DFT results

| Crystal | Space group | System | Functional | Result |
|---|---|---|---|---|
| CaHfIr | P4/nmm | (100) surface, 9.0 Å film | PET-OMat-S (machine-learned potential) | surface energy γ 1.05 J/m^2 |
| Sn3Ge3S4Se8 | - | sheet | HSE06 | calculated E_g 1.00 eV |